Task: estimate the rev-vdW-DF2 result for the band of the umbrella of SiH3 bonded to Si (2 modes per cell) at the reacting site after the step Si2H6(g) → SiH3* + SiH3* (at an adatom and the nearest rest atom (bare Si and bare Si)) on clean Si(111)-2×2 with adatoms (cell area 1.5 nm²) (remark: not checked against measurements; the product may have lower forms).
Answer: out-of-plane IR intensity per cell 250 km/mol

Task: estimate the rev-vdW-DF2 result for the band of the bend of OH bonded to Hf (mixed with the torsion of OH bonded to Si; Hf-O stretch of OH bonded to Hf; one mode per cell) at the reacting site after the step Hf-O-H* + ZrCl4 → Hf-O-ZrCl3* + HCl (earlier: HfCl4 binds at O-H and loses Cl as HCl, then H2O replaces the grafted group's Cl with OH, releasing HCl (three times)) on α-cristobalite SiO2(101) with a single-silanol density of 4.9 nm⁻² (cell area 1.6 nm²) (remark: not checked against measurements; the product may have lower forms).
Answer: out-of-plane IR intensity per cell 6.1 km/mol